Simulation summary

Crystal & System & Method & Ge–I distance of the newly created bond at the product geometry [Å] & Ge–H distance of the newly created bond at the product geometry [Å] \\
\hline
dimerized Ge(100)-(2×1) with one terminal Ge-H bond per dimer atom & etch step (*Ge)2(*GeH)GeI + HI(g) → (*Ge)2GeI2 + *GeH2 (HI breaking the Ge-Ge dimer bond), in-plane cell area of 1.28 nm² & r2SCAN+rVV10 & 2.57 & 1.52 \\